Computed values

Formula & Case & Method & Remark & Result \\
\hline
melt-quenched amorphous InGaZnO4 (quench rate 270 K/ps) & In atom (bonded to 6 O; to 5 O without the defect; 3.96 Å from the defect) at interstitial H (charge +1; as a hydroxyl; nearest metals Ga at 2.4 Å, Zn at 2.6 Å, Ga at 2.6 Å, In at 2.7 Å and In at 2.7 Å) & r2SCAN & such values missed their lab check, which had only other elements; a learned potential made the glass & quadrupole coupling C_Q of ¹¹⁵In 256 MHz; field-gradient asymmetry η 0.65 \\
amorphous indium-gallium oxide (3:1 In:Ga) & In atom (bonded to 6 O; to 7 O without the defect; 3.95 Å from the defect) at interstitial H (charge +1; as a hydroxyl; nearest metals In at 2.5 Å, In at 2.7 Å, In at 2.7 Å, Ga at 2.8 Å and Ga at 2.9 Å) & LAK on r2SCAN geometries & such values missed their lab check, which had only other elements; a learned potential made the glass; includes a lasting rearrangement of the glass & quadrupole coupling C_Q of ¹¹⁵In -158 MHz \\
In-Ga-Zn oxide (amorphous, 3:1:2 metal atomic ratio) & In atom (bonded to 5 O and 1 H; to 6 O without the defect; 2.35 Å from the defect) at an O vacancy holding one H (charge -1; as H on metal; the missing O was bonded to 2 In and 1 Ga; nearest metals Ga at 1.8 Å, In at 2.2 Å, In at 2.4 Å, Ga at 3.4 Å and Zn at 3.5 Å) & HSE06 on r2SCAN geometries & such values missed their lab check, which had only other elements; a learned potential made the glass; it may ionize in a larger cell; metals trap two of the electrons, and in HSE06 such forms are almost never as stable as charge +1 & quadrupole coupling C_Q of ¹¹⁵In -236 MHz \\
In-Ga-Zn oxide (amorphous, 5:1:3 metal atomic ratio) & In atom (bonded to 5 O and 1 H; to 6 O without the defect; 1.98 Å from the defect) at an O vacancy holding one H (charge -1; as H on metal; the missing O was bonded to 2 In, 1 Ga and 1 Zn; nearest metals Ga at 2.0 Å, In at 2.2 Å, In at 2.2 Å, Zn at 2.3 Å and In at 3.4 Å) & LAK on r2SCAN geometries & such values missed their lab check, which had only other elements; a learned potential made the glass; it may ionize in a larger cell; metals trap two of the electrons, and in HSE06 such forms are almost never as stable as charge +1 & quadrupole coupling C_Q of ¹¹⁵In 212 MHz \\
amorphous indium-zinc oxide (1:1 In:Zn) & In atom (bonded to 5 O at 2.07 to 2.27 Å), defect-free, quenched sample 1 & LAK on r2SCAN geometries & such values missed their lab check, which had only other elements; a learned potential made the glass & quadrupole coupling C_Q of ¹¹⁵In 373 MHz \\
amorphous In-Ga-Zn oxide (In:Ga:Zn = 10:1:1) & In atom (with a share of the trapped electrons; neighbours O at 2.10, 2.15 and 2.15 Å; nearest metal In at 2.74 Å; 2.76 Å from the defect) at interstitial H (charge -1; as a hydroxyl; nearest metals In at 2.6 Å, Zn at 2.6 Å, In at 2.7 Å, In at 2.8 Å and Zn at 2.9 Å) & LAK on r2SCAN geometries & such values missed their lab check, which had only other elements; a learned potential made the glass; it may ionize in a larger cell; metals trap two of the electrons, and in HSE06 such forms are almost never as stable as charge +1 & quadrupole coupling C_Q of ¹¹⁵In 277 MHz; field-gradient asymmetry η 0.71 \\
am-In2O3 & In atom (with a share of the trapped electrons; neighbours O at 2.18, 2.22, 2.24, 2.32 and 2.36 Å; nearest metal In at 2.90 Å; 6.36 Å from the defect) at interstitial H (charge -1; as a hydroxyl; nearest metals In at 2.7 Å, In at 2.9 Å, In at 2.9 Å, In at 3.0 Å and In at 3.2 Å) & HSE06 on r2SCAN geometries & such values missed their lab check, which had only other elements; a learned potential made the glass; the structure isn't a minimum in HSE06; it may ionize in a larger cell; metals trap two of the electrons, and in HSE06 such forms are almost never as stable as charge +1; includes a lasting rearrangement of the glass; the sign means little, as η is near 1 & quadrupole coupling C_Q of ¹¹⁵In -117 MHz; field-gradient asymmetry η 0.83 \\
amorphous In-Zn oxide (In:Zn = 1:5) & In atom (bonded to 4 O; to 5 O without the defect; 2.13 Å from the defect) at an O vacancy (charge +2; the missing O was bonded to 3 In; nearest metals In at 2.1 Å, In at 2.3 Å, In at 2.9 Å, Zn at 2.9 Å and Zn at 3.1 Å) & LAK on r2SCAN geometries & such values missed their lab check, which had only other elements; a learned potential made the glass; includes a lasting rearrangement of the glass & quadrupole coupling C_Q of ¹¹⁵In -272 MHz \\
amorphous In-Ga-Zn oxide (In:Ga:Zn = 2:1:1) & In atom (bonded to 5 O at 2.09 to 2.17 Å), defect-free, quenched sample 1 & HSE06 on r2SCAN geometries & such values missed their lab check, which had only other elements; a learned potential made the glass & quadrupole coupling C_Q of ¹¹⁵In 379 MHz \\
In-Ga-Zn oxide (amorphous, 4:2:3 metal atomic ratio) & In atom (bonded to 6 O at 2.11 to 2.33 Å), defect-free, quenched sample 1 & LAK on r2SCAN geometries & such values missed their lab check, which had only other elements; a learned potential made the glass & quadrupole coupling C_Q of ¹¹⁵In 181 MHz \\
amorphous In-Ga oxide (In:Ga = 1:1) & In atom (bonded to 4 O; 3.57 Å from the defect) at an O vacancy (charge 0; the missing O was bonded to 3 In; nearest metals In at 1.8 Å, In at 2.0 Å, In at 2.0 Å, Ga at 3.2 Å and In at 3.6 Å) & HSE06 on r2SCAN geometries & such values missed their lab check, which had only other elements; a learned potential made the glass; the sign means little, as η is near 1 & quadrupole coupling C_Q of ¹¹⁵In 304 MHz \\
amorphous In-Ga-Zn oxide (In:Ga:Zn = 1:2:1) & In atom (bonded to 6 O; to 5 O without the defect; 2.62 Å from the defect) at interstitial H (charge +1; as a hydroxyl; nearest metals Ga at 2.5 Å, Ga at 2.5 Å, In at 2.6 Å, Ga at 2.9 Å and Ga at 3.3 Å) & LAK on r2SCAN geometries & such values missed their lab check, which had only other elements; a learned potential made the glass & quadrupole coupling C_Q of ¹¹⁵In -175 MHz \\
amorphous indium-zinc oxide (2:1 In:Zn) & In atom (bonded to 6 O; 4.00 Å from the defect) at an O vacancy holding one H (charge -1; as H on metal; the missing O was bonded to 3 In and 1 Zn; nearest metals In at 1.8 Å, In at 2.0 Å, Zn at 2.1 Å, In at 3.2 Å and In at 3.4 Å) & r2SCAN & such values missed their lab check, which had only other elements; a learned potential made the glass; it may ionize in a larger cell; metals trap two of the electrons, and in HSE06 such forms are almost never as stable as charge +1; includes a lasting rearrangement of the glass & quadrupole coupling C_Q of ¹¹⁵In -151 MHz; field-gradient asymmetry η 0.59 \\
In-Ga-Zn oxide (amorphous, 1:1:2 metal atomic ratio) & In atom (bonded to 6 O at 2.07 to 2.38 Å), defect-free, quenched sample 6 & r2SCAN with semicore states & such values missed their lab check, which had only other elements; a learned potential made the glass & quadrupole coupling C_Q of ¹¹⁵In -284 MHz \\
amorphous In-Ga-Zn oxide (In:Ga:Zn = 4:1:1) & In atom (bonded to 5 O and 2 H; to 6 O without the defect; 2.17 Å from the defect) at an O vacancy holding two H (charge 0; as two H on metals; the missing O was bonded to 3 In and 1 Ga; nearest metals In at 2.2 Å, In at 2.2 Å, In at 2.2 Å, Ga at 2.3 Å and In at 3.1 Å) & HSE06 on r2SCAN geometries & such values missed their lab check, which had only other elements; a learned potential made the glass & quadrupole coupling C_Q of ¹¹⁵In 136 MHz \\